[r2SCAN meta-GGA] amorphous form of InGaZnO₄, Ga atom (bonded to 4 O; 3.56 Å from the defect) at interstitial H (charge -1; as H on metal; nearest metals Zn at 1.7 Å, Zn at 1.7 Å, In at 2.6 Å, Ga at 3.3 Å and Zn at 3.3 Å) (remark: such values missed their lab check; a learned potential made the glass; usually not the lowest form at this charge): ⁷¹Ga QCC (C_Q) = 19.6 MHz, ηQ = 0.69